Simulation summary

scalar-relativistic r2SCAN run on free pair of neutral zirconium and antimony atoms, lowest electronic state found, the interaction energy over the bare nuclei's repulsion (remark: not checked against measurements; r2SCAN's free Zr atom has a configuration that isn't the lowest in CCSD(T)) finished: screening function φ(1.1 Å) = 0.00612, screening function φ(1.2 Å) = 0.00453, screening function φ(1.3 Å) = 0.00331, screening function φ(1.4 Å) = 0.00240, screening function φ(1.5 Å) = 0.00173, screening function φ(1.6 Å) = 0.00124
r²SCAN run on Ta in Im-3m, under a constant hydrostatic pressure of 4 GPa, in tension along [100], other stresses relaxed, stress and strain counted from the hydrostatic state finished: strain enthalpy at 15% tensile strain = 138.5 meV per atom, strain enthalpy at 16.5% tensile strain = 159.9 meV per atom, strain enthalpy at 17.5% tensile strain = 174.9 meV per atom, strain enthalpy at 18.1% tensile strain = 183.6 meV per atom, strain enthalpy at 18.8% tensile strain = 192.2 meV per atom, strain enthalpy at 20% tensile strain = 208.4 meV per atom
r2SCAN+rVV10 run on pristine C54 TiSi2(001), C atom (bonded to 3 H and C) of intact adsorbed GaEt3, coverage 0.64 per nm² (remark: the thin slab distorts; the surface is metastable, as it has a lower form; at best metastable, as a reacted form is lower) finished: shortest C-H bond distance = 1.09 Å, max. C-H bond distance = 1.10 Å, C–C bond length = 1.53 Å, perpendicular height above the outermost heavy atom of the adsorbate-free substrate = 3.4 Å
r2SCAN+rVV10 run on substitutional Ta on the Nb site at the 180° (11-20) domain wall of LiNbO3 (R3c), the Y wall, charge 0, defect at (0, 0, 0) of the non-polar parent's rhombohedral cell, one defect per 82 Å² of wall (remark: not checked against measurements) finished: barrier to the wall stepping through the defect in the more favourable direction = 0.180 eV, activation energy of the single wall step that crosses the defect, taken in the harder direction = 0.181 eV, overall migration barrier of the domain wall past the defect in the easier direction = 0.254 eV, overall DW propagation barrier across the defect site (harder direction) = 0.254 eV, barrier to domain-wall motion in the defect-free reference, same wall area = 0.212 eV
RPBE run on isolated Cu adatom on W(110) with 25% Mg in the top layer (remark: the same calculation in r2SCAN+rVV10 missed its lab check on metal adatoms; the added element's arrangement is assumed) finished: adsorption energy referenced to the isolated gas-phase atom (negative if bound) = -3.264 eV
r2SCAN+rVV10 run on 5-atom Rh cluster on α-cristobalite SiO2(101) at 4.9 Cl nm⁻², lowest flat-lying form (remark: the flat form isn't level) finished: shortest Rh-Rh distance in the cluster = 2.32 Å, shortest distance to a surface Cl atom = 2.45 Å, Bader net charge on the supported cluster (positive = electron-deficient) = 0.07 e, cluster net spin magnetic moment from Hirshfeld analysis = 5.1 Bohr magnetons, energy to detach the cluster from the support with its shape held frozen (positive if bound) = 1.52 eV
PBE0-D3(BJ) run on gas-phase reaction Al(C2H5)2Br → Al(C2H5) + CH3CH2Br (remark: not checked against measurements) finished: ΔrH(298 K) = 319.7 kJ/mol, reaction entropy at 298 K and 1 bar = 162 J/(mol K)
r²SCAN run on an O vacancy near the interface of amorphous SiO2 on amorphous InGaZnO4, 3.3 Å into the amorphous InGaZnO4 from interface 1 (remark: one site in one model; a metastable level in HSE06; the glass itself may hold the carrier; includes a wider rearrangement of the stack; the same calculation in HSE06 missed its lab check) finished: trap energy ET − EV for the +1/0 transition, with respect to the a-InGaZnO4 valence band = 1.15 eV